Computed values

With DFT-r2SCAN, we obtain for rock-salt cadmium(II) oxide(001) surface (thickness t = 4.7 Å) an electron affinity of 4.57 eV.

Calculations on the point defect Ti_{As} in PbAs2O6 [P-31m] (1 in every 6 substituted) with DFT-r2SCAN yield a unit cell dimension a of 4.963 Å, a unit-cell parameter c of 5.295 Å, an average of the 6 shortest interatomic distances from the doping site of 1.962 Å and a lattice volume change on a per-atom basis of -1.457 %.

Calculations on Mg2Cd2SSeTe2 [Pmm2] with DFT-PBEsol yield a ΔEf of -0.75 eV atom⁻¹.

Calculations on ordered Sn0.5Ge0.5O2 [I-4m2] with DFT-PBEsol yield a volume per atom of 12.2 A^3/atom.

With revTPSS, we obtain for a neutral H interstitial in Ge7Si [R3m] (32-atom cell, Si-rich) (remark: doubtful: it includes the strain energy of another functional's geometry) a defect formation energy of 1.21 eV.

Calculations on TiMoN2(10-10) surface [P-3m1] (thickness t = 9.8 Å) with PET-MAD-S 1.6 (machine-learned potential) yield a surface energy of 1.92 J/m2.

Calculations on a sheet of As2Sb2SeTe4S with PBEsol+D3(BJ) (remark: doubtful: it includes the strain energy of another functional's geometry) yield an E_mix (reference: As2Sb2SeTe5 and As2Sb2SeS5 sheets of the same type) of 18.91 meV/atom.

With DFT (LDA), we obtain for CaFCl [P3m1] a hole effective mass (harmonic mean over directions) of 2.121 m_0.

Calculations on the point defect V_{Ge}^{×} in GeSiN2O [Cm] (biaxially strained by -1.5% in the (001) plane (ordered-cell indices), supercell of 35 atoms, chemical potentials of the pure elements) with PBEsol+D3(BJ) (remark: doubtful: it includes the strain energy of another functional's geometry) yield a defect formation energy of 9.61 eV.

Calculations on La2Ni2Ga3Al [Cmmm] with MACE-MPA-0 (machine-learned potential) yield a bulk modulus of 75 GPa.

With r²SCAN+D3(BJ), we obtain for a sheet of γ-gallium(II) selenide [R3m] (3-layer stack) an average nearest-neighbor distance of 2.444 Å, a height difference Δz between the highest and lowest atoms of 20.85 Å and a mean interlayer spacing ⟨d⟩ of 8.050 Å.

Calculations on B2 rhodium aluminide with PW91 (remark: doubtful) yield an electronic DOS in a window of about ±0.4 eV centered on the Fermi energy of 0.305 states/eV per atom.

With PET-OMAD-S (machine-learned potential), we obtain for the point defect V_{S}^{×} (site 1 of 3) in Cd5ZnS3Se3 [P3m1] (48-atom simulation cell, with respect to the elemental phases) a defect formation energy of 2.67 eV.

Calculations on ordered In0.5Ga0.5Se [P4/nbm] with r²SCAN+SOC (remark: doubtful: it includes the strain energy of another functional's geometry) yield an energy of mixing ΔE_mix (reference states: InSe and GaSe, both in space group I4/mcm) of 18.05 meV/atom.

With PBE+D3(BJ), we obtain for a (11-20) slab of indium(III) nitride (InN) (thickness t = 5.4 Å) an ionization potential of 5.20 eV.

With DFT-r2SCAN, we obtain for InGa2As3 [Cm] (+0.8% biaxial epitaxial strain on (10-10), i.e. {211} referred to the cubic parent cell) a computed gap between the highest occupied and lowest unoccupied levels of 0.187 eV.

Calculations on the (10-10) surface of Cs2MgCdBr6 [P-3m1] (6.6 Å film) with DFT-r2SCAN yield an ionization potential of 6.08 eV.

Calculations on InGa5N6 [P3m1] with DFT-PBE yield a computed widest gap in the density of states around EF of 0.964 eV and a computed gap between the highest occupied and lowest unoccupied levels of 0.964 eV.

With DFT-r2SCAN, we obtain for the (001) surface of Pd3Ni [C2/c] (4.4 Å film) (remark: doubtful: it includes the strain energy of another functional's geometry) a surface energy of 1.51 J/m2.

Calculations on the point defect Ge_{Si}^{×} (site 4 of 5) in Ta2W2Ge3Si5 [Pm] (24-atom simulation cell, with respect to the elemental phases) with PET-OMAD-S (machine-learned potential) yield a defect formation energy of 0.50 eV.

With optB86b-vdW, we obtain for Cd2MgS3(11-20) surface [P3m1] (thickness t = 6.1 Å) an electron affinity of 3.97 eV.

With DFT-PBEsol, we obtain for the point defect V_{La}^{×} in lanthanum hexaboride (LaB6) [Pm-3m] (B-rich case, periodic cell with 28 atoms) a defect formation energy of 0.76 eV.

With rev-vdW-DF2, we obtain for the point defect V_{Pb}^{×} in PbZnS2 [P6_3mc] (32 atoms per supercell) a mean outward NN displacement Δr around the defect of -0.217 Å and a largest host-atom relaxation distance of 0.223 Å.

With DFT-r2SCAN, we obtain for ordered Mg0.5Zn0.5O(11-20) surface [R3m] (thickness t = 9.8 Å) an ionization potential of 5.77 eV.

With DFT-PBEsol, we obtain for a (0001) slab of hematite (iron sesquioxide) (thickness t = 8.8 Å) (remark: doubtful: two programs disagree under PBEsol) a maximum atom-resolved spin moment of 2.973 μ_B.

Calculations on the (010) surface of W2MoGe2Si4 [C2/m] (4.6 Å film) with DFT-r2SCAN yield an average nearest-neighbor distance of 2.513 Å, a geometric slab thickness excluding atomic radii of 3.197 Å and a shortest nearest-neighbor distance of 2.398 Å.

With DFT-PBEsol, we obtain for the (11-20) surface of Cs4RhCuC4 [P-3m1] (5.6 Å film) an electron affinity of 0.76 eV.

With PBE+D3(BJ), we obtain for a sheet of NbWS2Se2 [Cm] (3 layers) a cleaving energy of 0.69 J/m2.

Calculations on Ti2V2Mn2FeCo [P4mm] with DFT-PBEsol yield a volume per atom of 12.0 A^3/atom.

Calculations on TiTaC2 [R-3m] with DFT-r2SCAN (remark: doubtful: it includes the strain energy of another functional's geometry) yield a ΔEf of -0.92 eV atom⁻¹.

Calculations on fluorite-type cobalt disilicide(111) surface [Fm-3m] (thickness t = 18.6 Å) with DFT-PBE yield an average nearest-neighbor distance of 2.311 Å, a geometric slab thickness excluding atomic radii of 16.89 Å and a shortest nearest-neighbor distance of 2.292 Å.

With DFT-r2SCAN, we obtain for Sn2Te2SSe [Cm] (remark: doubtful: it includes the strain energy of another functional's geometry) a ΔEf of -0.22 eV atom⁻¹.